Calculations on SnGeO4 (P21/c) (temperature: 300) with HSE06 yield a κ<sub>L</sub>,c (300 K, BTE, HSE06) of 20.31 W/(m K).
Calculations on Ni<sub>2</sub>Be (I4/mcm, #140) with r2SCAN yield a cell volume per atom of 9.3 Å^3/atom.
With r²SCAN+rVV10, we obtain for Nd<sub>7</sub>Th (Fm-3m, #225) a cell volume per atom of 34.2 Å^3/atom.
As measured, Co (Fm-3m) has a formation enthalpy of 0.11 kcal/mol (β, fcc, 298 K, relative to hexagonal α-Co). Calculations on face-centered cubic Co with r2SCAN yield a formation energy of 0.00 eV per atom.
Calculations on C15 PrNi<sub>2</sub> with r²SCAN, from the Fermi surface yield a ⟨ħω_p⟩ of 3.43 eV.
With Boltzmann equation in r²SCAN, we obtain for LiMg<sub>2</sub>InSb<sub>4</sub> (Pc, #7) (temperature: 300) a directionally averaged lattice thermal conductivity κ<sub>L</sub> at 300 K from the r2SCAN phonon BTE of 1.72 W/(m K), a smallest principal value of the lattice thermal conductivity tensor at 300 K from the Boltzmann transport equation with r²SCAN of 1.31 W/(m K), a lattice thermal conductivity anisotropy ratio κ<sub>max</sub>/κ<sub>min</sub> at 300 K (BTE, r2SCAN) of 1.76, a mean phonon Γ/ω at 300 K (r2SCAN BTE) of 3.05 % and a wave-like tunneling fraction of the lattice thermal conductivity at 300 K from the Boltzmann transport equation with r2SCAN of 5.02 %.
With r²SCAN+U, we obtain for the (102) face of Na<sub>5</sub>Mn<sub>2</sub>AlF<sub>12</sub> (P2<sub>1</sub>/c, #14) an E<sub>surf</sub> of 0.56 J/m².
Calculations on Cu(BF4)F (Pnma) with r²SCAN+U+rVV10 yield a wavenumber of the softest optical phonon of -50 cm⁻¹.